Simulation summary

Task: estimate the HSE06 on r²SCAN geometries result for an O atom (bonded to 1 Ga and 2 Zn; 2.95 Å from the defect) at an O vacancy (charge +2; the missing O was bonded to 2 Ga and 2 Zn; nearest metals Ga at 2.2 Å, Zn at 2.4 Å, Ga at 2.4 Å, Zn at 2.7 Å and Zn at 2.8 Å) in amorphous Ga-Zn mixed oxide with a molar Ga-to-Zn ratio of 2:1 (remark: such values missed their lab check; a learned potential made the glass).
Answer: C_Q (e²qQ/h) of ¹⁷O 4.43 MHz

Task: estimate the HSE06-D3(BJ)//r²SCAN+rVV10 result for the reaction AsH2C(CH3)3(g) → AsHC(CH3)3* + H* (dissociative adsorption; AsHC(CH3)3 goes to the In atom and H to the Sb atom) at two bonded surface atoms (bare In and bare Sb) on InSb(110) clean surface (in-plane supercell area 1.80 nm²) (remark: r2SCAN+rVV10 missed its lab check on barriers).
Answer: energy barrier measured from the adsorbed state 1.41 eV, energy of the transition state above the separated reactants 0.26 eV and Ea,rev 1.06 eV

Task: estimate the r2SCAN meta-GGA result for a carbon interstitial defect (C_i) in NNb in P-6m2, #187 (ground-state configuration, C kicks out N and occupies its site, 1 N neighbours, host N off lattice sites).
Answer: lowest of the three local vibrational mode energies of C (host atoms fixed) 57 meV, intermediate ħω of the three localized C modes in a rigid host lattice 82 meV and highest of the three localised-mode energies of carbon (frozen host) 150 meV

Task: estimate the r2SCAN meta-GGA result for B trapped at a vacancy of C in WC in P-6m2 (B next to 6 W and 2 C) (remark: not checked against measurements).
Answer: binding energy of interstitial boron to the vacancy excluding ZPE (positive for attraction) 2.58 eV and interstitial B–vacancy binding energy including zero-point energy (positive = attractive) 2.58 eV

Q: What does HSE06-D3(BJ)//r²SCAN+rVV10 give for the reaction Al(dmae)2* + F* → Al vacancy + AlF(dmae)2(g) (dmae = 2-dimethylaminoethoxide) at a top Al atom (originally bonded to 5 F) on 5-coordinate surface site on α-AlF3(01-12) (1.92 nm² slab cell) (remark: not checked against measurements; a state may be metastable)?
A: The desorption energy of the etching product is 5.42 eV.

Q: What does r²SCAN+rVV10 give for a regular Ge-Ge bond near the interface of nitrided GeO2 on Ge(001) (1.1 Å into the Ge from interface 2, total charge 0, reaction: among the atoms of Ge-Ge + NH3, a step that breaks Ge-N, Ge-Ge and N-H and forms Ge-H, Ge-H, Ge-O and Ge-N) (remark: one path at one site in one model; a more direct path may be much lower; an end point may not be fully relaxed; more than one step, with one saddle converged; the path dips below its start; not checked against measurements)?
A: The energy barrier from the initial state to the transition state is 1.67 eV.

Q: What does harmonic transition-state theory on optB88-vdW//rev-vdW-DF2 give for the reaction TiO(CH3CH(CH3)O)* → TiO* + CH3CH(CH3)O* on N/Ti-terminated TiN(100) (remark: the same calculation in rev-vdW-DF2 missed its lab check on barriers)?
A: The log10 of the forward rate constant in s⁻¹ at 200 °C is -6.8, the log10 of the forward rate constant in s⁻¹ at 300 °C is -3.4, the log10 of the forward rate constant in s⁻¹ at 400 °C is -1.0 and the log10 of the reverse reaction rate per site in s⁻¹ at unit coverages and 300 °C is 8.8.

Q: What does r²SCAN+rVV10 give for the band of the Si-O stretch of O bonded to Si and Zr (one mode per cell) at the reacting site after the step O-SiMe3* + ZrCp(NMe2)3 → O-Zr(C5H5)(NMe2)2* + SiMe3(NMe2) (earlier: SiMe3(NMe2) binds at O-H and loses NMe2 as HNMe2) on α-cristobalite SiO2(101) with 4.9 single silanols per nm² (1.6 nm² cell) (remark: not checked against measurements; the product may have lower forms)?
A: The IR intensity per cell with the field normal to the surface is 310 km/mol.

Q: What does r²SCAN on rescaled RPBE geometries give for a fluorine interstitial defect (F_i) in Co in P63/mmc, #194 (spin-polarized FM, ground-state site, F referenced to HF with H2 released) (remark: not checked against measurements; this functional tends to overestimate metals' moments)?
A: The heat of solution without zero-point correction is 3.79 eV and the solution energy including RPBE zero-point energy is 3.76 eV.

Task: estimate the ωB97M-V/SMD//B3LYP-D4 result for the intermediate in the aqueous cleavage of the Si-O bond of Si(CH3)2(OH)-OSi(OH)3 (a cluster model of a low-k organosilicate) by F⁻ (3 further explicit waters, etchant at 1 mol/L, associative path; at this point: adduct).
Answer: Wiberg bond index of the Si–O bond to the leaving group 0.68, net atomic charge of the silicon centre from intrinsic atomic orbitals 1.70 e, IAO charge q(O) of the leaving atom -1.01 e and Wiberg bond index of the newly formed Si–F bond 0.39

Task: estimate the HISS + one-dimensional multiphonon theory with HSE06 coupling result for nitrogen on the oxygen site (NO) in monoclinic O2Zr (3-coordinate O site, mean O–Zr bond length 2.09 Å, spin-only moments 1 μB (charge +2) and 0 μB (charge +1), charge +1 in a higher-lying local minimum) (remark: it has rearranged away from the named sites; one charge is never the lowest (negative U); the host also self-traps holes; from an extrapolated curve; such values missed their lab check badly, and real capture can be far faster).
Answer: σp(T = 300 K) for direct multiphonon capture of a hole at a defect of charge +1 1.7e-21 cm²

Task: estimate the ωB97M-V//ωB97X-D3(BJ) result for the prereactive complex in the gas-phase abstraction reaction of Br atoms with SiH3N(CH3)2 forming SiH3N(CH2)(CH3) and HBr (S = 1/2) (remark: not checked against measurements).
Answer: H − H(separated reactants) at 298 K -49.2 kJ mol⁻¹

Task: estimate the transition-state theory on RPBE with r²SCAN+rVV10's prefactor result for one adsorbed Cl atom on an Cu(110) substrate (remark: the same calculation in r2SCAN+rVV10 missed its lab check on barriers).
Answer: hopping rate per path in the easiest direction at 25 °C 4.8e+07 s⁻¹, hopping rate per path in the easiest direction at 100 °C 4.5e+08 s⁻¹, hopping rate per path in the easiest direction at 250 °C 5.8e+09 s⁻¹ and hopping rate per path in the easiest direction at 400 °C 2.4e+10 s⁻¹

Task: estimate the rev-vdW-DF2 result for the reaction Ru(cymene)(tmm)* → Ru(tmm)* + cymene* on Ru(0001) precovered with 5.0 H per nm² (1.59 nm² cell, cymene: p-cymene, tmm: trimethylenemethane) (remark: this method missed its lab check on clean surfaces' barriers; the search may have missed a lower arrangement of the layer; the saddle is mainly another motion than the bond's breaking).
Answer: activation energy from the adsorbed reactant 0.90 eV

Task: estimate the harmonic transition-state theory on rev-vdW-DF2 result for H2* → 2 H* on Cp-precovered Ir(211) (2.2 Cp/nm²) (slab cell with a surface area of 1.82 nm²) (remark: this method missed its lab check on clean surfaces' barriers; any barrier to entering the layer is left out; the saddle is mainly another motion than the bond's breaking).
Answer: log10 γ (reaction probability per gas-phase collision with the surface, no blocking by the layer, 300 °C) -1.0

Q: What does r²SCAN+rVV10 give for a surface O atom (bonded to Zn, and to Si of the adsorbate; 0.1 Å above the adsorbate-free surface's top heavy atom) beside the adsorbed product of the step O-H* + SiH3(NiPr2) → O-SiH3* + HNiPr2 on hydroxylated wurtzite ZnO(0001) (5.6 bridging OH/nm²) (areal coverage of 0.92 per square nanometer) (remark: the slab has an unscreened polarization field; the product may have lower forms)?
A: The O–Zn bond length is 2.09 Å and the bond length between surface O and adsorbate Si is 1.62 Å.